{"compound": "monoclinic ZrSnGeSiO8", "space_group": "Pm", "method": "PBEsol", "remark": "doubtful: the cell and its end members may not have kept one structure", "ΔH_mix relative to Sn2GeSiO8 (P2/m) and Zr2GeSiO8 (P2/m) [meV per atom]": -0.520}